hydroxylated m-HfO2(-111) with terminal and bridging OH coverages of 2.3 and 2.3 nm⁻², O atom (in C6H14O3V; bonded to C and V, and to Hf of the surface; one of 2 alike) of the adsorbed product of the step O-H* + VO(OiPr)3 → O-VO(OiPr)2* + iPrOH, 0.76 nm⁻² coverage
functional: PBEsol ΔSCF on r²SCAN+rVV10 geometries
remark: not checked against measurements; the product may have lower forms
core-level O 1s binding-energy shift (relative to O bonded to C and V in gaseous VO(OiPr)3): -0.16 eV

Ta2N (space group P-31m), interstitial Zn
functional: PBEsol on r²SCAN geometries
remark: not checked against measurements; it pushes an atom of N off its site
heat of solution of Zn from bulk zinc: 5.48 eV

low-density a-InGaZnO4 (ρ = 5.24 g/cm³), O atom (bonded to 1 In and 2 Ga; 2.22 Å from the defect) at interstitial H (charge +1; as a hydroxyl; nearest metals Ga at 2.4 Å, Ga at 2.6 Å, In at 2.8 Å, In at 3.1 Å and Zn at 3.3 Å)
functional: HSE06 on r²SCAN geometries
remark: such values missed their lab check; a learned potential made the glass; includes a lasting rearrangement of the glass
¹⁷O NMR quadrupolar coupling parameter C_Q: 4.47 MHz

Ir substituting for one Si atom at a depth of 1.9 Å in Si-terminated NbSi2(10-12)
functional: rev-vdW-DF2
remark: this method missed its lab check on pure metals
formation energy of substitutional Ir on the Si site (referenced to the elemental solids): 0.86 eV
seg. energy (ref. like site at depth 4.1 Å, negative favors this site): -0.58 eV